{"compound": "Ga2HfNb2", "space_group": "P4/mbm", "method": "DFT-r2SCAN", "interband part of Im ε(ω) at a photon energy of 0.5 eV": 32, "interband part of Im ε(ω) at a photon energy of 0.75 eV": 27, "interband part of Im ε(ω) at a photon energy of 1 eV": 22, "interband part of Im ε(ω) at a photon energy of 1.25 eV": 23, "interband part of Im ε(ω) at a photon energy of 1.5 eV": 18, "interband part of Im ε(ω) at a photon energy of 2 eV": 16}
{"compound": "Ag2Au2Bi", "space_group": "C2/m", "method": "DFT-r2SCAN", "interband part of Im ε(ω) at a photon energy of 3 eV": 10, "interband part of Im ε(ω) at a photon energy of 5 eV": 5.2}
{"compound": "As2SSe3Sn6", "space_group": "C2/m", "method": "r²SCAN+rVV10", "interband part of Im ε(ω) at a photon energy of 3 eV": 18, "interband part of Im ε(ω) at a photon energy of 5 eV": 4.2}
{"compound": "Ga2MgSrZn", "space_group": "I-4m2", "method": "DFT-r2SCAN", "interband part of Im ε(ω) at a photon energy of 3 eV": 11, "interband part of Im ε(ω) at a photon energy of 5 eV": 4.4}
{"compound": "Au5SrY4", "space_group": "P4/mmm", "method": "DFT-r2SCAN", "interband part of Im ε(ω) at a photon energy of 3 eV": 7.6, "interband part of Im ε(ω) at a photon energy of 5 eV": 6.2}
{"compound": "Ag4Al8Y", "space_group": "I4/mmm", "method": "DFT-r2SCAN", "interband part of Im ε(ω) at a photon energy of 3 eV": 20, "interband part of Im ε(ω) at a photon energy of 5 eV": 4.1}
{"compound": "IrRh5Ta4", "space_group": "P-1", "method": "DFT-r2SCAN", "interband part of Im ε(ω) at a photon energy of 3 eV": 23, "interband part of Im ε(ω) at a photon energy of 5 eV": 15}
{"compound": "Au4Ca2MgZn3", "space_group": "P-4m2", "method": "DFT-r2SCAN", "interband part of Im ε(ω) at a photon energy of 0.5 eV": 118, "interband part of Im ε(ω) at a photon energy of 0.75 eV": 72, "interband part of Im ε(ω) at a photon energy of 1 eV": 46, "interband part of Im ε(ω) at a photon energy of 1.25 eV": 31, "interband part of Im ε(ω) at a photon energy of 1.5 eV": 18, "interband part of Im ε(ω) at a photon energy of 2 eV": 8.8}
{"compound": "La2Pt8As", "space_group": "Amm2", "method": "DFT-r2SCAN", "interband part of Im ε(ω) at a photon energy of 0.5 eV": 73, "interband part of Im ε(ω) at a photon energy of 0.75 eV": 49, "interband part of Im ε(ω) at a photon energy of 1 eV": 43, "interband part of Im ε(ω) at a photon energy of 1.25 eV": 38, "interband part of Im ε(ω) at a photon energy of 1.5 eV": 33, "interband part of Im ε(ω) at a photon energy of 2 eV": 22}
{"compound": "GeSbV6", "space_group": "Pm-3", "method": "DFT-r2SCAN", "interband part of Im ε(ω) at a photon energy of 0.5 eV": 67, "interband part of Im ε(ω) at a photon energy of 0.75 eV": 48, "interband part of Im ε(ω) at a photon energy of 1 eV": 42, "interband part of Im ε(ω) at a photon energy of 1.25 eV": 47, "interband part of Im ε(ω) at a photon energy of 1.5 eV": 37, "interband part of Im ε(ω) at a photon energy of 2 eV": 31}
{"compound": "SrRh2Zn3", "space_group": "Cmcm", "method": "DFT-r2SCAN", "interband part of Im ε(ω) at a photon energy of 0.5 eV": 67, "interband part of Im ε(ω) at a photon energy of 0.75 eV": 50, "interband part of Im ε(ω) at a photon energy of 1 eV": 29, "interband part of Im ε(ω) at a photon energy of 1.25 eV": 25, "interband part of Im ε(ω) at a photon energy of 1.5 eV": 20, "interband part of Im ε(ω) at a photon energy of 2 eV": 14}
{"compound": "Ca2GaRh2Zn3", "space_group": "Cm", "method": "DFT-r2SCAN", "interband part of Im ε(ω) at a photon energy of 3 eV": 8.4, "interband part of Im ε(ω) at a photon energy of 5 eV": 4.0}
{"compound": "YScP2", "space_group": "P4/mmm", "method": "DFT-r2SCAN", "interband part of Im ε(ω) at a photon energy of 0.5 eV": 1.6, "interband part of Im ε(ω) at a photon energy of 0.75 eV": 1.0, "interband part of Im ε(ω) at a photon energy of 1 eV": 6.9, "interband part of Im ε(ω) at a photon energy of 1.25 eV": 14, "interband part of Im ε(ω) at a photon energy of 1.5 eV": 14, "interband part of Im ε(ω) at a photon energy of 2 eV": 12}
{"compound": "Y4Pt3Cu", "space_group": "Pmm2", "method": "DFT-r2SCAN", "interband part of Im ε(ω) at a photon energy of 0.5 eV": 49, "interband part of Im ε(ω) at a photon energy of 0.75 eV": 43, "interband part of Im ε(ω) at a photon energy of 1 eV": 33, "interband part of Im ε(ω) at a photon energy of 1.25 eV": 27, "interband part of Im ε(ω) at a photon energy of 1.5 eV": 18, "interband part of Im ε(ω) at a photon energy of 2 eV": 9.6}
{"compound": "Sr3InAlSn2", "space_group": "Imm2", "method": "DFT-r2SCAN", "interband part of Im ε(ω) at a photon energy of 0.5 eV": 4.2, "interband part of Im ε(ω) at a photon energy of 0.75 eV": 5.0, "interband part of Im ε(ω) at a photon energy of 1 eV": 12, "interband part of Im ε(ω) at a photon energy of 1.25 eV": 10, "interband part of Im ε(ω) at a photon energy of 1.5 eV": 11, "interband part of Im ε(ω) at a photon energy of 2 eV": 16}
{"compound": "NbNi2P2", "space_group": "P-3m1", "method": "DFT-r2SCAN", "interband part of Im ε(ω) at a photon energy of 0.5 eV": 31, "interband part of Im ε(ω) at a photon energy of 0.75 eV": 13, "interband part of Im ε(ω) at a photon energy of 1 eV": 16, "interband part of Im ε(ω) at a photon energy of 1.25 eV": 22, "interband part of Im ε(ω) at a photon energy of 1.5 eV": 23, "interband part of Im ε(ω) at a photon energy of 2 eV": 23}
{"compound": "Mg2MnN4Nb", "space_group": "P2/m", "method": "DFT-r2SCAN", "interband part of Im ε(ω) at a photon energy of 3 eV": 9.6, "interband part of Im ε(ω) at a photon energy of 5 eV": 6.3}
{"compound": "Ag2IrLa5", "space_group": "Pbam", "method": "DFT-r2SCAN", "interband part of Im ε(ω) at a photon energy of 0.5 eV": 91, "interband part of Im ε(ω) at a photon energy of 0.75 eV": 55, "interband part of Im ε(ω) at a photon energy of 1 eV": 37, "interband part of Im ε(ω) at a photon energy of 1.25 eV": 30, "interband part of Im ε(ω) at a photon energy of 1.5 eV": 26, "interband part of Im ε(ω) at a photon energy of 2 eV": 14}
{"compound": "Pd3AuBi8", "space_group": "R-3", "method": "r²SCAN+rVV10", "interband part of Im ε(ω) at a photon energy of 3 eV": 13, "interband part of Im ε(ω) at a photon energy of 5 eV": 4.8}
{"compound": "Ac2Sc2Ge2C", "space_group": "I4/mmm", "method": "DFT-r2SCAN", "interband part of Im ε(ω) at a photon energy of 3 eV": 9.9, "interband part of Im ε(ω) at a photon energy of 5 eV": 9.2}
{"compound": "Ca6Ag2Zn", "space_group": "Fmmm", "method": "DFT-r2SCAN", "interband part of Im ε(ω) at a photon energy of 0.5 eV": 46, "interband part of Im ε(ω) at a photon energy of 0.75 eV": 19, "interband part of Im ε(ω) at a photon energy of 1 eV": 16, "interband part of Im ε(ω) at a photon energy of 1.25 eV": 15, "interband part of Im ε(ω) at a photon energy of 1.5 eV": 14, "interband part of Im ε(ω) at a photon energy of 2 eV": 3.9}
{"compound": "Ca3CuRh", "space_group": "Pmmn", "method": "DFT-r2SCAN", "interband part of Im ε(ω) at a photon energy of 0.5 eV": 43, "interband part of Im ε(ω) at a photon energy of 0.75 eV": 31, "interband part of Im ε(ω) at a photon energy of 1 eV": 25, "interband part of Im ε(ω) at a photon energy of 1.25 eV": 19, "interband part of Im ε(ω) at a photon energy of 1.5 eV": 16, "interband part of Im ε(ω) at a photon energy of 2 eV": 13}
{"compound": "Sc8As3PSe3", "space_group": "R-3m", "method": "DFT-r2SCAN", "interband part of Im ε(ω) at a photon energy of 3 eV": 11, "interband part of Im ε(ω) at a photon energy of 5 eV": 8.1}
{"compound": "Ba3Cu2Zn", "space_group": "P4/mmm", "method": "DFT-r2SCAN", "interband part of Im ε(ω) at a photon energy of 0.5 eV": 38, "interband part of Im ε(ω) at a photon energy of 0.75 eV": 11, "interband part of Im ε(ω) at a photon energy of 1 eV": 7.9, "interband part of Im ε(ω) at a photon energy of 1.25 eV": 11, "interband part of Im ε(ω) at a photon energy of 1.5 eV": 10, "interband part of Im ε(ω) at a photon energy of 2 eV": 5.8}
{"compound": "Fe6IrPt", "space_group": "P4/mmm", "method": "DFT-r2SCAN", "interband part of Im ε(ω) at a photon energy of 3 eV": 15, "interband part of Im ε(ω) at a photon energy of 5 eV": 6.9}
{"compound": "BrCl4NSc4", "space_group": "C2/m", "method": "DFT-r2SCAN", "interband part of Im ε(ω) at a photon energy of 3 eV": 3.3, "interband part of Im ε(ω) at a photon energy of 5 eV": 1.2}
{"compound": "AgCu4Sm", "space_group": "F-43m", "method": "DFT-r2SCAN", "interband part of Im ε(ω) at a photon energy of 0.5 eV": 166, "interband part of Im ε(ω) at a photon energy of 0.75 eV": 53, "interband part of Im ε(ω) at a photon energy of 1 eV": 29, "interband part of Im ε(ω) at a photon energy of 1.25 eV": 10, "interband part of Im ε(ω) at a photon energy of 1.5 eV": 7.8, "interband part of Im ε(ω) at a photon energy of 2 eV": 20}
{"compound": "BaInSn4", "space_group": "F-43m", "method": "DFT-r2SCAN", "interband part of Im ε(ω) at a photon energy of 3 eV": 9.7, "interband part of Im ε(ω) at a photon energy of 5 eV": 3.3}
{"compound": "AsC2S3Sc6", "space_group": "C2/m", "method": "DFT-r2SCAN", "interband part of Im ε(ω) at a photon energy of 3 eV": 8.8, "interband part of Im ε(ω) at a photon energy of 5 eV": 8.1}
{"compound": "CaZn2", "space_group": "Imma", "method": "DFT-r2SCAN", "interband part of Im ε(ω) at a photon energy of 0.5 eV": 50, "interband part of Im ε(ω) at a photon energy of 0.75 eV": 54, "interband part of Im ε(ω) at a photon energy of 1 eV": 36, "interband part of Im ε(ω) at a photon energy of 1.25 eV": 26, "interband part of Im ε(ω) at a photon energy of 1.5 eV": 21, "interband part of Im ε(ω) at a photon energy of 2 eV": 19}
{"compound": "AsCaRh6Si3", "space_group": "P-6m2", "method": "DFT-r2SCAN", "interband part of Im ε(ω) at a photon energy of 3 eV": 14, "interband part of Im ε(ω) at a photon energy of 5 eV": 7.9}
{"compound": "CPtTi3", "space_group": "Cmcm", "method": "DFT-r2SCAN", "interband part of Im ε(ω) at a photon energy of 0.5 eV": 65, "interband part of Im ε(ω) at a photon energy of 0.75 eV": 50, "interband part of Im ε(ω) at a photon energy of 1 eV": 40, "interband part of Im ε(ω) at a photon energy of 1.25 eV": 35, "interband part of Im ε(ω) at a photon energy of 1.5 eV": 27, "interband part of Im ε(ω) at a photon energy of 2 eV": 20}